Within BEEF-vdW, GaAl4N2P3 in R3m (+1.6% biaxial strain in the (10-10) plane) is found to have a V/N of 17 Å³ per atom. In2Ga2PAs3 in F-43m was studied in GGA-PBEsol, where its V/N equals 25 Å³ per atom.